Calculated properties

Compound, Space group, Case, Method, Remark, Result
tetragonal AgCuZnGeTe4, I-4, p-type conduction, HSE06 with spin–orbit coupling, -, Seebeck coefficient at 900 K and a carrier concentration of 1e+18 cm⁻³ -48 μV/K; Seebeck coefficient at 900 K and a carrier concentration of 1e+19 cm⁻³ 36 μV/K; Seebeck coefficient at 900 K and a carrier concentration of 1e+20 cm⁻³ 187 μV/K; Seebeck coefficient at 900 K and a carrier concentration of 1e+21 cm⁻³ 85 μV/K
rhombohedral ordered Mg0.2Cd0.8Se, R3m, p-type conduction, HSE06 with spin–orbit coupling, -, Seebeck coefficient at 900 K and a carrier concentration of 1e+18 cm⁻³ 647 μV/K; Seebeck coefficient at 900 K and a carrier concentration of 1e+19 cm⁻³ 450 μV/K; Seebeck coefficient at 900 K and a carrier concentration of 1e+20 cm⁻³ 263 μV/K; Seebeck coefficient at 900 K and a carrier concentration of 1e+21 cm⁻³ 121 μV/K
monoclinic La2ZnPtO6, P21/c, p-type conduction, HSE06 with spin–orbit coupling, -, Seebeck coefficient at 900 K and a carrier concentration of 1e+18 cm⁻³ 741 μV/K; Seebeck coefficient at 900 K and a carrier concentration of 1e+19 cm⁻³ 543 μV/K; Seebeck coefficient at 900 K and a carrier concentration of 1e+20 cm⁻³ 346 μV/K; Seebeck coefficient at 900 K and a carrier concentration of 1e+21 cm⁻³ 155 μV/K
Y2Cu2O2SeS, P4mm, holes, r2SCAN with spin–orbit coupling, -, Seebeck coefficient at 900 K and a carrier concentration of 1e+18 cm⁻³ 756 μV/K; Seebeck coefficient at 900 K and a carrier concentration of 1e+19 cm⁻³ 557 μV/K; Seebeck coefficient at 900 K and a carrier concentration of 1e+20 cm⁻³ 360 μV/K; Seebeck coefficient at 900 K and a carrier concentration of 1e+21 cm⁻³ 171 μV/K
GeSi2S6, C2/c, electrons, r2SCAN with spin–orbit coupling, -, Seebeck coefficient at 900 K and a carrier concentration of 1e+18 cm⁻³ -680 μV/K; Seebeck coefficient at 900 K and a carrier concentration of 1e+19 cm⁻³ -483 μV/K; Seebeck coefficient at 900 K and a carrier concentration of 1e+20 cm⁻³ -291 μV/K; Seebeck coefficient at 900 K and a carrier concentration of 1e+21 cm⁻³ -116 μV/K
monoclinic BaPt4As6, C2/c, p-type conduction, r2SCAN with spin–orbit coupling, "The undoped crystal's own electrons and holes change the coefficient by 10 μV/K or more up to 10¹⁸ per cm³ at 600 K and up to 10¹⁹ at 900 K, and the second set's often at heavier doping and lower temperature too. Those values, of which some even have their sign reversed, hang on the gap, and on giving electrons and holes the same relaxation time. r2SCAN usually makes a gap too narrow. HSE06 gives these bands a gap of 0.64 eV", Seebeck coefficient at 900 K and a carrier concentration of 1e+18 cm⁻³ -47 μV/K; Seebeck coefficient at 900 K and a carrier concentration of 1e+19 cm⁻³ 187 μV/K; Seebeck coefficient at 900 K and a carrier concentration of 1e+20 cm⁻³ 272 μV/K; Seebeck coefficient at 900 K and a carrier concentration of 1e+21 cm⁻³ 107 μV/K
orthorhombic gallium sesquitelluride (Ga2Te3), Imm2, p-type conduction, HSE06 with spin–orbit coupling, -, Seebeck coefficient at 900 K and a carrier concentration of 1e+18 cm⁻³ 368 μV/K; Seebeck coefficient at 900 K and a carrier concentration of 1e+19 cm⁻³ 434 μV/K; Seebeck coefficient at 900 K and a carrier concentration of 1e+20 cm⁻³ 242 μV/K; Seebeck coefficient at 900 K and a carrier concentration of 1e+21 cm⁻³ 69 μV/K
Sr4Hf3O10, I4/mmm, holes, HSE06 with spin–orbit coupling, -, Seebeck coefficient at 900 K and a carrier concentration of 1e+18 cm⁻³ 827 μV/K; Seebeck coefficient at 900 K and a carrier concentration of 1e+19 cm⁻³ 629 μV/K; Seebeck coefficient at 900 K and a carrier concentration of 1e+20 cm⁻³ 431 μV/K; Seebeck coefficient at 900 K and a carrier concentration of 1e+21 cm⁻³ 241 μV/K
barytocalcite Ba0.5Ca0.5CO3, -, conduction electrons, r2SCAN with spin–orbit coupling, -, Seebeck coefficient at 900 K and a carrier concentration of 1e+18 cm⁻³ -752 μV/K; Seebeck coefficient at 900 K and a carrier concentration of 1e+19 cm⁻³ -553 μV/K; Seebeck coefficient at 900 K and a carrier concentration of 1e+20 cm⁻³ -356 μV/K; Seebeck coefficient at 900 K and a carrier concentration of 1e+21 cm⁻³ -168 μV/K
ThP2O7, Pa-3, electrons, r2SCAN with spin–orbit coupling, "The electrons are so heavy that they may hop rather than move in bands, which the calculation assumes", Seebeck coefficient at 900 K and a carrier concentration of 1e+18 cm⁻³ -1007 μV/K; Seebeck coefficient at 900 K and a carrier concentration of 1e+19 cm⁻³ -810 μV/K; Seebeck coefficient at 900 K and a carrier concentration of 1e+20 cm⁻³ -612 μV/K; Seebeck coefficient at 900 K and a carrier concentration of 1e+21 cm⁻³ -420 μV/K
trigonal Bi2Sn2Te5, P-3m1, p-type conduction, r2SCAN with spin–orbit coupling, "The undoped crystal's own electrons and holes change the coefficient by 10 μV/K or more up to 10¹⁹ per cm³ at 300 K, up to 10²⁰ at 600 K and up to 10²⁰ at 900 K, and the second set's often at heavier doping and lower temperature too. Those values hang on the overlap, and on giving electrons and holes the same relaxation time. r2SCAN can close a real gap. HSE06 gives these bands no gap", Seebeck coefficient at 900 K and a carrier concentration of 1e+18 cm⁻³ 96 μV/K; Seebeck coefficient at 900 K and a carrier concentration of 1e+19 cm⁻³ 101 μV/K; Seebeck coefficient at 900 K and a carrier concentration of 1e+20 cm⁻³ 137 μV/K; Seebeck coefficient at 900 K and a carrier concentration of 1e+21 cm⁻³ 96 μV/K
RbSbO2, C2/c, electrons, HSE06 with spin–orbit coupling, -, Seebeck coefficient at 900 K and a carrier concentration of 1e+18 cm⁻³ -633 μV/K; Seebeck coefficient at 900 K and a carrier concentration of 1e+19 cm⁻³ -435 μV/K; Seebeck coefficient at 900 K and a carrier concentration of 1e+20 cm⁻³ -242 μV/K; Seebeck coefficient at 900 K and a carrier concentration of 1e+21 cm⁻³ -88 μV/K
half-Heusler yttrium palladium bismuthide, -, conduction electrons, HSE06 with spin–orbit coupling, -, Seebeck coefficient at 900 K and a carrier concentration of 1e+18 cm⁻³ -20 μV/K; Seebeck coefficient at 900 K and a carrier concentration of 1e+19 cm⁻³ -43 μV/K; Seebeck coefficient at 900 K and a carrier concentration of 1e+20 cm⁻³ -192 μV/K; Seebeck coefficient at 900 K and a carrier concentration of 1e+21 cm⁻³ -126 μV/K
monoclinic BiMgO3, P21/c, p-type conduction, HSE06 with spin–orbit coupling, -, Seebeck coefficient at 900 K and a carrier concentration of 1e+18 cm⁻³ 769 μV/K; Seebeck coefficient at 900 K and a carrier concentration of 1e+19 cm⁻³ 571 μV/K; Seebeck coefficient at 900 K and a carrier concentration of 1e+20 cm⁻³ 373 μV/K; Seebeck coefficient at 900 K and a carrier concentration of 1e+21 cm⁻³ 177 μV/K
TlTbTe2, R-3m, electrons, hybrid DFT (HSE06), -, Seebeck coefficient at 900 K and a carrier concentration of 1e+18 cm⁻³ -605 μV/K; Seebeck coefficient at 900 K and a carrier concentration of 1e+19 cm⁻³ -516 μV/K; Seebeck coefficient at 900 K and a carrier concentration of 1e+20 cm⁻³ -320 μV/K; Seebeck coefficient at 900 K and a carrier concentration of 1e+21 cm⁻³ -129 μV/K
chalcopyrite ZnSnN2, I-42d, electrons, r2SCAN with spin–orbit coupling, "The undoped crystal's own electrons and holes change the coefficient by 10 μV/K or more up to 10¹⁸ per cm³ at 600 K and up to 10¹⁸ at 900 K, and the second set's often at heavier doping and lower temperature too. Those values hang on the gap, and on giving electrons and holes the same relaxation time. r2SCAN usually makes a gap too narrow. HSE06 gives these bands a gap of 1.18 eV", Seebeck coefficient at 900 K and a carrier concentration of 1e+18 cm⁻³ -152 μV/K; Seebeck coefficient at 900 K and a carrier concentration of 1e+19 cm⁻³ -137 μV/K
RaF2, Fm-3m, holes, HSE06 with spin–orbit coupling, -, Seebeck coefficient at 900 K and a carrier concentration of 1e+18 cm⁻³ 890 μV/K; Seebeck coefficient at 900 K and a carrier concentration of 1e+19 cm⁻³ 692 μV/K; Seebeck coefficient at 900 K and a carrier concentration of 1e+20 cm⁻³ 493 μV/K; Seebeck coefficient at 900 K and a carrier concentration of 1e+21 cm⁻³ 295 μV/K
CuGaSeS, Cc, holes, r2SCAN with spin–orbit coupling, "The undoped crystal's own electrons and holes change the coefficient by 10 μV/K or more up to 10¹⁸ per cm³ at 900 K, and the second set's often at heavier doping and lower temperature too. Those values hang on the gap, and on giving electrons and holes the same relaxation time. r2SCAN usually makes a gap too narrow. HSE06 gives these bands a gap of 1.72 eV", Seebeck coefficient at 900 K and a carrier concentration of 1e+18 cm⁻³ 596 μV/K; Seebeck coefficient at 900 K and a carrier concentration of 1e+19 cm⁻³ 521 μV/K; Seebeck coefficient at 900 K and a carrier concentration of 1e+20 cm⁻³ 331 μV/K; Seebeck coefficient at 900 K and a carrier concentration of 1e+21 cm⁻³ 168 μV/K
triclinic Rb2AgAsS4, P-1, conduction electrons, r2SCAN with spin–orbit coupling, -, Seebeck coefficient at 900 K and a carrier concentration of 1e+18 cm⁻³ -649 μV/K; Seebeck coefficient at 900 K and a carrier concentration of 1e+19 cm⁻³ -451 μV/K; Seebeck coefficient at 900 K and a carrier concentration of 1e+20 cm⁻³ -263 μV/K; Seebeck coefficient at 900 K and a carrier concentration of 1e+21 cm⁻³ -109 μV/K
trigonal Cr2ZrO8, P-3m1, p-type conduction, r2SCAN with spin–orbit coupling, -, Seebeck coefficient at 900 K and a carrier concentration of 1e+18 cm⁻³ 882 μV/K; Seebeck coefficient at 900 K and a carrier concentration of 1e+19 cm⁻³ 684 μV/K; Seebeck coefficient at 900 K and a carrier concentration of 1e+20 cm⁻³ 485 μV/K; Seebeck coefficient at 900 K and a carrier concentration of 1e+21 cm⁻³ 287 μV/K
zinc-blende magnesium selenide, -, conduction electrons, r2SCAN with spin–orbit coupling, -, Seebeck coefficient at 900 K and a carrier concentration of 1e+18 cm⁻³ -447 μV/K; Seebeck coefficient at 900 K and a carrier concentration of 1e+19 cm⁻³ -255 μV/K; Seebeck coefficient at 900 K and a carrier concentration of 1e+20 cm⁻³ -112 μV/K
Sr6TeSe5, C2/m, holes, HSE06 with spin–orbit coupling, -, Seebeck coefficient at 900 K and a carrier concentration of 1e+18 cm⁻³ 645 μV/K; Seebeck coefficient at 900 K and a carrier concentration of 1e+19 cm⁻³ 447 μV/K; Seebeck coefficient at 900 K and a carrier concentration of 1e+20 cm⁻³ 254 μV/K; Seebeck coefficient at 900 K and a carrier concentration of 1e+21 cm⁻³ 90 μV/K
tetragonal ordered Cu2Cd0.5Zn0.5SnS4, P-42m, conduction electrons, r2SCAN with spin–orbit coupling, "The undoped crystal's own electrons and holes change the coefficient by 10 μV/K or more up to 10¹⁸ per cm³ at 600 K and up to 10¹⁹ at 900 K, and the second set's often at heavier doping and lower temperature too. Those values hang on the gap, and on giving electrons and holes the same relaxation time. r2SCAN usually makes a gap too narrow. HSE06 gives these bands a gap of 1.13 eV", Seebeck coefficient at 900 K and a carrier concentration of 1e+18 cm⁻³ -126 μV/K; Seebeck coefficient at 900 K and a carrier concentration of 1e+19 cm⁻³ -158 μV/K; Seebeck coefficient at 900 K and a carrier concentration of 1e+20 cm⁻³ -112 μV/K
monoclinic ZrGeF6, P2/c, p-type conduction, HSE06 with spin–orbit coupling, -, Seebeck coefficient at 900 K and a carrier concentration of 1e+18 cm⁻³ 786 μV/K; Seebeck coefficient at 900 K and a carrier concentration of 1e+19 cm⁻³ 587 μV/K; Seebeck coefficient at 900 K and a carrier concentration of 1e+20 cm⁻³ 390 μV/K; Seebeck coefficient at 900 K and a carrier concentration of 1e+21 cm⁻³ 196 μV/K
orthorhombic La3SiN4F, Pnma, conduction electrons, HSE06 with spin–orbit coupling, -, Seebeck coefficient at 900 K and a carrier concentration of 1e+18 cm⁻³ -661 μV/K; Seebeck coefficient at 900 K and a carrier concentration of 1e+19 cm⁻³ -463 μV/K; Seebeck coefficient at 900 K and a carrier concentration of 1e+20 cm⁻³ -269 μV/K; Seebeck coefficient at 900 K and a carrier concentration of 1e+21 cm⁻³ -100 μV/K
MgGeP2, P-4m2, holes, r2SCAN with spin–orbit coupling, "The undoped crystal's own electrons and holes change the coefficient by 10 μV/K or more up to 10¹⁸ per cm³ at 600 K and up to 10¹⁹ at 900 K, and the second set's often at heavier doping and lower temperature too. Those values, of which some even have their sign reversed, hang on the gap, and on giving electrons and holes the same relaxation time. r2SCAN usually makes a gap too narrow. HSE06 gives these bands a gap of 1.01 eV", Seebeck coefficient at 900 K and a carrier concentration of 1e+18 cm⁻³ -124 μV/K; Seebeck coefficient at 900 K and a carrier concentration of 1e+19 cm⁻³ 187 μV/K; Seebeck coefficient at 900 K and a carrier concentration of 1e+20 cm⁻³ 378 μV/K; Seebeck coefficient at 900 K and a carrier concentration of 1e+21 cm⁻³ 191 μV/K
rhombohedral ordered In0.5Al0.5BO3, R-3, conduction electrons, HSE06 with spin–orbit coupling, -, Seebeck coefficient at 900 K and a carrier concentration of 1e+18 cm⁻³ -580 μV/K; Seebeck coefficient at 900 K and a carrier concentration of 1e+19 cm⁻³ -382 μV/K; Seebeck coefficient at 900 K and a carrier concentration of 1e+20 cm⁻³ -194 μV/K; Seebeck coefficient at 900 K and a carrier concentration of 1e+21 cm⁻³ -61 μV/K
orthorhombic MgSiAsP, I212121, p-type conduction, r2SCAN with spin–orbit coupling, -, Seebeck coefficient at 900 K and a carrier concentration of 1e+18 cm⁻³ 724 μV/K; Seebeck coefficient at 900 K and a carrier concentration of 1e+19 cm⁻³ 527 μV/K; Seebeck coefficient at 900 K and a carrier concentration of 1e+20 cm⁻³ 336 μV/K; Seebeck coefficient at 900 K and a carrier concentration of 1e+21 cm⁻³ 165 μV/K
rhombohedral In6TeO12, R-3, conduction electrons, r2SCAN with spin–orbit coupling, -, Seebeck coefficient at 900 K and a carrier concentration of 1e+18 cm⁻³ -440 μV/K; Seebeck coefficient at 900 K and a carrier concentration of 1e+19 cm⁻³ -247 μV/K; Seebeck coefficient at 900 K and a carrier concentration of 1e+20 cm⁻³ -92 μV/K
SnNb3S6, P6322, electrons, r2SCAN with spin–orbit coupling, "The undoped crystal's own electrons and holes change the coefficient by 10 μV/K or more up to 10²¹ per cm³ at 300 K, up to 10²¹ at 600 K and up to 10²¹ at 900 K, and the second set's often at heavier doping and lower temperature too. Those values, of which some even have their sign reversed, hang on the overlap, and on giving electrons and holes the same relaxation time. r2SCAN can close a real gap. HSE06 gives these bands no gap", Seebeck coefficient at 900 K and a carrier concentration of 1e+18 cm⁻³ 39 μV/K; Seebeck coefficient at 900 K and a carrier concentration of 1e+19 cm⁻³ 39 μV/K; Seebeck coefficient at 900 K and a carrier concentration of 1e+20 cm⁻³ 40 μV/K; Seebeck coefficient at 900 K and a carrier concentration of 1e+21 cm⁻³ 49 μV/K
tetragonal Sr3Sc2O6, I4/mmm, conduction electrons, HSE06 with spin–orbit coupling, -, Seebeck coefficient at 900 K and a carrier concentration of 1e+18 cm⁻³ -655 μV/K; Seebeck coefficient at 900 K and a carrier concentration of 1e+19 cm⁻³ -457 μV/K; Seebeck coefficient at 900 K and a carrier concentration of 1e+20 cm⁻³ -259 μV/K; Seebeck coefficient at 900 K and a carrier concentration of 1e+21 cm⁻³ -75 μV/K
cubic pyrochlore calcium pyrotantalate, -, conduction electrons, HSE06 with spin–orbit coupling, -, Seebeck coefficient at 900 K and a carrier concentration of 1e+18 cm⁻³ -736 μV/K; Seebeck coefficient at 900 K and a carrier concentration of 1e+19 cm⁻³ -538 μV/K; Seebeck coefficient at 900 K and a carrier concentration of 1e+20 cm⁻³ -342 μV/K; Seebeck coefficient at 900 K and a carrier concentration of 1e+21 cm⁻³ -161 μV/K